First-principles data

According to HSE06 ΔSCF on r2SCAN+rVV10 geometries, a surface Cu atom (bonded to O, and to O of the adsorbate; 0.6 Å below the adsorbate-free surface's top heavy atom) beside intact adsorbed MeOH on clean Cu2O(111) (surface concentration Γ = 0.81 nm⁻²) (remark: its lab check passed, but had no case like this; another termination may be more stable; the surface is metastable, as it has a lower form; includes a rearrangement of the slab; its calibration, in a metal, may not carry over; less sure for a transition metal in a compound) has an EB(Cu 2p3/2) (adsorbate-free surface E_vac = 0, calibrated to one experimental line) of 937.78 eV. At the PBEsol ΔSCF on r2SCAN+rVV10 geometries level, a surface Cu atom (bonded to 8 Cu, and to Ge of the adsorbate; level with the adsorbate-free surface's top heavy atom) beside reacted GeH4 (split into GeH3 (on Cu) and H (on Cu)) on bare Cu(100) slab (surface concentration Γ = 0.99 nm⁻²) (remark: its lab check passed, but had no case like this; other products may be lower) shows a Cu 2p3/2 binding energy (referenced to the Fermi level, calibrated to one measured line) of 932.72 eV and a Cu 2p3/2 binding energy shift relative to the substrate peak of -0.09 eV.